{"compound": "OH⁻-mediated Si–N bond breaking in the Si(OH)3-NH2 cluster model of silicon nitride in water", "system": "with 4 extra explicit water molecules and 1 M etchant, via an associative route", "method": "DLPNO-CCSD(T)/CBS//B3LYP-D4 plus ωB97M-V/SMD solvation", "remark": "this method missed its lab check", "TS4 Gibbs energy ΔG referenced to the separate reactants at 25 °C (Si–N bond rupture) [kJ/mol]": -9.2, "product-complex free energy at 25 °C, referenced to the free reactants [kJ/mol]": -51.0}
{"compound": "Ge–O bond cleavage in Ge(OH)F2-OGe(OH)3 (a cluster model of GeO2) by F⁻ in aqueous solution", "system": "with 3 extra explicit water molecules and 1 M etchant, via an associative route", "method": "PBE0-D3(BJ)/SMD//B3LYP-D4", "remark": "this method missed its lab check", "TS4 Gibbs energy ΔG referenced to the separate reactants at 25 °C (Ge–O bond rupture) [kJ/mol]": -13.5, "product-complex free energy at 25 °C, referenced to the free reactants [kJ/mol]": -37.7}
{"compound": "aqueous cleavage of the B-N bond of B(OH)2-NHBH2 (a cluster model of boron nitride) by HF with H3O⁺", "system": "associative reaction path, 1 M etchant as a preformed complex, 3 added explicit waters", "method": "r²SCAN-D4/SMD//B3LYP-D4", "remark": "this method missed its lab check", "free energy of the fourth transition state (B–N bond breaking with hydrogen transfer) with respect to the isolated reactants at 25 °C [kJ/mol]": 34.3, "product-complex free energy at 25 °C, referenced to the free reactants [kJ/mol]": -6.0}
{"compound": "the aqueous cleavage of the Si-Sn bond of SiF3-SnH3 (a cluster model of SiGeSn) by HF", "system": "3 further explicit waters, etchant at 1 mol/L, associative path", "method": "DLPNO-CCSD(T)/CBS//B3LYP-D4 plus ωB97M-V/SMD solvation", "remark": "this method missed its lab check; in ωB97M-V/SMD it lies below a neighboring minimum, so is no barrier from that side", "G_rel of the 4th TS (H transfer, 25 °C, zero at separated reactants) [kJ/mol]": 39.9}